Q: What does r²SCAN give for NiHg3 (space group Fmmm)?
A: The crystal density is 12.90 g/cm^3, the decomposition energy (negative if stable) is 46 meV atom⁻¹, the cohesive energy (E_coh) is 1.47 eV per atom and the density of states at the Fermi energy is 0.35 per eV per atom.

Task: estimate the r²SCAN result for tetragonal W7Mn2Pt3 (space group P4/mmm).
Answer: ΔE_f -0.14 eV per atom